Compound  Symmetry  Theory  Result
orthorhombic YbAuCd  Pnma, #62  DFT-r2SCAN  plasma frequency 3.49 eV; √⟨v_F²⟩ 3.93 ×10⁵ m/s; ρ0λ product 17.2 ×10⁻¹⁶ Ω m²; min. plasma freq. 3.26 eV; max. plasma freq. 3.85 eV; ρλ along the most favorable axis 13.5 ×10⁻¹⁶ Ω m²
monoclinic Ba2Cu4Zn5  C2/m, #12  DFT-r2SCAN  plasma frequency 3.40 eV; √⟨v_F²⟩ 4.54 ×10⁵ m/s; ρ0λ product 20.8 ×10⁻¹⁶ Ω m²; min. plasma freq. 3.30 eV; max. plasma freq. 3.56 eV; ρλ along the most favorable axis 18.8 ×10⁻¹⁶ Ω m²
monoclinic PdPtSb4  P21/c, #14  DFT-r2SCAN  plasma frequency 2.14 eV; √⟨v_F²⟩ 4.42 ×10⁵ m/s; ρ0λ product 50.4 ×10⁻¹⁶ Ω m²; min. plasma freq. 2.05 eV; max. plasma freq. 2.19 eV; ρλ along the most favorable axis 48.5 ×10⁻¹⁶ Ω m²
orthorhombic Au3In2Ga  Cmcm, #63  DFT-r2SCAN  plasma frequency 6.81 eV; √⟨v_F²⟩ 10.4 ×10⁵ m/s; ρ0λ product 11.7 ×10⁻¹⁶ Ω m²; min. plasma freq. 6.43 eV; max. plasma freq. 7.06 eV; ρλ along the most favorable axis 10.6 ×10⁻¹⁶ Ω m²
FeIr3Zn2  Cmmm  DFT-r2SCAN  plasma frequency 4.14 eV; √⟨v_F²⟩ 5.42 ×10⁵ m/s; ρ0λ product 16.5 ×10⁻¹⁶ Ω m²; min. plasma freq. 3.22 eV; max. plasma freq. 5.01 eV; ρλ along the most favorable axis 11.7 ×10⁻¹⁶ Ω m²
ScTaFe4  F-43m  DFT-r2SCAN  plasma frequency 3.82 eV; √⟨v_F²⟩ 3.63 ×10⁵ m/s; ρ0λ product 12.8 ×10⁻¹⁶ Ω m²; spin polarisation of the current 16 %
monoclinic In7Ga2Sn2  C2/m, #12  DFT-r2SCAN  plasma frequency 7.37 eV; √⟨v_F²⟩ 11.1 ×10⁵ m/s; ρ0λ product 10.6 ×10⁻¹⁶ Ω m²; min. plasma freq. 6.43 eV; max. plasma freq. 8.07 eV; ρλ along the most favorable axis 9.15 ×10⁻¹⁶ Ω m²
hexagonal Ti3Mn3SiAs2  P-62m, #189  DFT-r2SCAN  plasma frequency 2.32 eV; √⟨v_F²⟩ 2.60 ×10⁵ m/s; ρ0λ product 24.8 ×10⁻¹⁶ Ω m²; min. plasma freq. 1.99 eV; max. plasma freq. 2.87 eV; ρλ along the most favorable axis 16.8 ×10⁻¹⁶ Ω m²
tetragonal La2PtAg  P4/mmm, #123  DFT-r2SCAN  plasma frequency 4.91 eV; √⟨v_F²⟩ 4.89 ×10⁵ m/s; ρ0λ product 10.7 ×10⁻¹⁶ Ω m²; min. plasma freq. 4.90 eV; max. plasma freq. 4.94 eV; ρλ along the most favorable axis 10.6 ×10⁻¹⁶ Ω m²
orthorhombic Sc2IrAuGa4  Amm2, #38  DFT-r2SCAN  plasma frequency 3.89 eV; √⟨v_F²⟩ 5.24 ×10⁵ m/s; ρ0λ product 18.2 ×10⁻¹⁶ Ω m²; min. plasma freq. 3.02 eV; max. plasma freq. 4.82 eV; ρλ along the most favorable axis 12.2 ×10⁻¹⁶ Ω m²
trigonal Mg6AuZn2  P-3m1, #164  DFT-r2SCAN  plasma frequency 6.55 eV; √⟨v_F²⟩ 10.2 ×10⁵ m/s; ρ0λ product 12.3 ×10⁻¹⁶ Ω m²; min. plasma freq. 5.92 eV; max. plasma freq. 6.85 eV; ρλ along the most favorable axis 11.4 ×10⁻¹⁶ Ω m²
Y4Ru3Zn  P4/mmm  DFT-r2SCAN  plasma frequency 4.39 eV; √⟨v_F²⟩ 5.47 ×10⁵ m/s; ρ0λ product 15.1 ×10⁻¹⁶ Ω m²; min. plasma freq. 4.00 eV; max. plasma freq. 5.08 eV; ρλ along the most favorable axis 12.2 ×10⁻¹⁶ Ω m²
orthorhombic Y2ScRu3  Cmmm, #65  DFT-r2SCAN  plasma frequency 6.21 eV; √⟨v_F²⟩ 6.43 ×10⁵ m/s; ρ0λ product 8.79 ×10⁻¹⁶ Ω m²; min. plasma freq. 6.00 eV; max. plasma freq. 6.43 eV; ρλ along the most favorable axis 8.19 ×10⁻¹⁶ Ω m²
monoclinic Sc4As2PS  P2/m, #10  DFT-r2SCAN  plasma frequency 3.97 eV; √⟨v_F²⟩ 7.11 ×10⁵ m/s; ρ0λ product 22.3 ×10⁻¹⁶ Ω m²; min. plasma freq. 3.94 eV; max. plasma freq. 3.99 eV; ρλ along the most favorable axis 22.1 ×10⁻¹⁶ Ω m²
CaY4S4  C2/m  DFT-r2SCAN  plasma frequency 2.78 eV; √⟨v_F²⟩ 3.62 ×10⁵ m/s; ρ0λ product 24.6 ×10⁻¹⁶ Ω m²; min. plasma freq. 2.43 eV; max. plasma freq. 3.13 eV; ρλ along the most favorable axis 19.1 ×10⁻¹⁶ Ω m²
tetragonal SrLa5  P4/mmm, #123  DFT-r2SCAN  plasma frequency 2.10 eV; √⟨v_F²⟩ 2.97 ×10⁵ m/s; ρ0λ product 34.6 ×10⁻¹⁶ Ω m²; min. plasma freq. 0.76 eV; max. plasma freq. 2.52 eV; ρλ along the most favorable axis 24.3 ×10⁻¹⁶ Ω m²
Sc3Ni2Si2  Pbcm  DFT-r2SCAN  plasma frequency 2.19 eV; √⟨v_F²⟩ 1.91 ×10⁵ m/s; ρ0λ product 21.1 ×10⁻¹⁶ Ω m²; min. plasma freq. 1.86 eV; max. plasma freq. 2.71 eV; ρλ along the most favorable axis 15.3 ×10⁻¹⁶ Ω m²
rhombohedral La4Zn2In  R-3m, #166  DFT-r2SCAN  plasma frequency 2.08 eV; √⟨v_F²⟩ 2.50 ×10⁵ m/s; ρ0λ product 31.1 ×10⁻¹⁶ Ω m²; min. plasma freq. 1.85 eV; max. plasma freq. 2.19 eV; ρλ along the most favorable axis 28.1 ×10⁻¹⁶ Ω m²
orthorhombic Hf2Rh3Pt3  Pmmm, #47  DFT-r2SCAN  plasma frequency 4.79 eV; √⟨v_F²⟩ 4.46 ×10⁵ m/s; ρ0λ product 10.5 ×10⁻¹⁶ Ω m²; min. plasma freq. 4.20 eV; max. plasma freq. 5.15 eV; ρλ along the most favorable axis 9.08 ×10⁻¹⁶ Ω m²
monoclinic Ba2MgAl2  C2/m, #12  DFT-r2SCAN  plasma frequency 2.13 eV; √⟨v_F²⟩ 2.93 ×10⁵ m/s; ρ0λ product 33.4 ×10⁻¹⁶ Ω m²; min. plasma freq. 1.79 eV; max. plasma freq. 2.30 eV; ρλ along the most favorable axis 28.8 ×10⁻¹⁶ Ω m²
orthorhombic Sc2PdSe  Cmcm, #63  DFT-r2SCAN  plasma frequency 3.49 eV; √⟨v_F²⟩ 3.73 ×10⁵ m/s; ρ0λ product 16.9 ×10⁻¹⁶ Ω m²; min. plasma freq. 1.91 eV; max. plasma freq. 4.15 eV; ρλ along the most favorable axis 12.6 ×10⁻¹⁶ Ω m²
tetragonal LaCoAl4Si2  P4/mmm, #123  DFT-r2SCAN  plasma frequency 3.30 eV; √⟨v_F²⟩ 5.92 ×10⁵ m/s; ρ0λ product 28.7 ×10⁻¹⁶ Ω m²; min. plasma freq. 2.89 eV; max. plasma freq. 3.49 eV; ρλ along the most favorable axis 26.7 ×10⁻¹⁶ Ω m²
triclinic MoNi3Pt  P-1, #2  DFT-r2SCAN  plasma frequency 3.76 eV; √⟨v_F²⟩ 2.53 ×10⁵ m/s; ρ0λ product 10.1 ×10⁻¹⁶ Ω m²; min. plasma freq. 2.97 eV; max. plasma freq. 4.34 eV; ρλ along the most favorable axis 7.77 ×10⁻¹⁶ Ω m²
Fe2SiP  Pmc21  DFT-r2SCAN  plasma frequency 1.98 eV; √⟨v_F²⟩ 2.09 ×10⁵ m/s; ρ0λ product 29.6 ×10⁻¹⁶ Ω m²; min. plasma freq. 0.92 eV; max. plasma freq. 2.67 eV; ρλ along the most favorable axis 17.5 ×10⁻¹⁶ Ω m²